First-principles data

IrPtSi2 (Pmn21, no. 31) was studied in r2SCAN, where its electron-phonon coupling constant λ equals 0.320 and its electrons' mean free path at 300 K equals 10.14 nm. SnGe2N4 (Imma) (+0.5% biaxial strain in the (010) plane) was studied in r2SCAN, where its energy relative to the unstrained cell equals 0.880 meV/atom and its mean in-plane stress, positive in tension equals 2.546 GPa. MnFe2Si (Fm-3m, no. 225) was studied in r2SCAN (remark: without LO-TO splitting), where its highest zone-center phonon frequency equals 348 cm-1. ScPd2ZnGa2 (P-3m1, no. 164) was studied in r2SCAN, where its volume equals 16 Å³/atom. zinc-blende SiGe ((111) plane strained biaxially by +0.5%) was studied in r2SCAN, where its volume equals 21 Å³/atom. Within MACE-MPA-0+D3(BJ) (machine-learned potential), wolframite-type gallium tantalate ((001) plane strained biaxially by -1.2%) is found to have an energy relative to the unstrained cell of 3.466 meV/atom and a mean in-plane stress, positive in tension of -4.374 GPa. Within r2SCAN+D4, AlGa3PAsSb2 (Pm, no. 6) is found to have a mean electron effective mass of 0.14 m_e. LiHg2BSe4 (I-4, no. 82) (under biaxial strain of +3% in the (001) plane, other dimensions fixed) was studied in r2SCAN (remark: doubtful), where its mean electronic relative permittivity equals 8.915 and its long-wavelength refractive index (mean over directions) equals 2.986. Within HSE06, TiMo2 (Cmmm, no. 65) is found to have a bulk modulus of 217 GPa. Within PET-MAD-S 1.6 (machine-learned potential), NaAu3TiS4 (P-43m, no. 215) is found to have a formation energy of -0.7 eV/atom. Rh (rhodium metal) (R-3m, no. 166) was studied in r2SCAN, where its resistivity from phonons at 300 K (in the basal plane) equals 9.698 μΩ cm, its resistivity from phonons at 300 K (along c) equals 9.976 μΩ cm, its electron-phonon coupling constant λ equals 0.552 and its electrons' mean free path at 300 K equals 4.976 nm. Measurements on Rh (Fm-3m) find a resistivity of 4.3 μΩ cm (polycrystal, 273.2 K), a resistivity of 4.55 μΩ cm (273 K) and an electron–phonon coupling constant of 0.27 (empirical, from tunnelling, Tc and specific heat). Within PBEsol, Cd6S2Te3Se (Cm, no. 8) is found to have a volume of 30 Å³/atom. Mg2HgO3 (R-3m) was studied in PBEsol, where its hole mass (harmonic mean over directions) equals 1.095 m_e, its shear modulus (Hill average) equals 33.29 GPa, its Young's modulus (Hill average) equals 91.56 GPa, its elastic constant C11 equals 191.4 GPa and its elastic constant C12 equals 67.57 GPa. CdI2-type vanadium diiodide (P-3m1, no. 164) ([1-100] axis strained uniaxially by +3%) was studied in HSE06+BSE, where its binding energy of the lowest direct exciton equals 2.651 eV and its energy of the lowest bright exciton equals 2.987 eV. KInC2O6 (R-3, no. 148) ((0001) plane strained biaxially by -0.8%) was studied in HSE06, where its calculated smallest direct gap equals 6.079 eV, its energy relative to the unstrained cell equals 0.645 meV/atom and its mean in-plane stress, positive in tension equals -0.951 GPa. MgAs2 (I4122, no. 98) was studied in r2SCAN, where its volume equals 24 Å³/atom.